Calculated properties

* α-cristobalite SiO2(101) with 4.9 single silanols per nm², Mg atom (bonded to 4 N, and to O of the surface) of intact adsorbed bis(N,N'-diisopropylacetamidinato)magnesium, coverage 0.61 per nm²: HSE06 ΔSCF on r2SCAN+rVV10 geometries (remark: its lab check passed, but had no case like this; its calibration, in a metal, may not carry over; at best metastable, as a reacted form is lower) Mg 2p3/2 core ionization energy (relative to the vacuum level of the surface with no adsorbate, calibrated using one experimental peak) 55.85 eV